crystal & theory & remark & excess energy of Cd on a substitutional site over the most favorable Cd configuration there [eV] & energy of substitutional Cd paired with an Cu-site vacancy, relative to the lowest-energy Cd state there [eV] \\
\hline
Cd grain-boundary diffusion in fcc Cu along the Σ5 (210)[001] symmetric tilt boundary & DFT-PBEsol & the same calculation in r2SCAN missed its lab check & 0.07 & 0.00 \\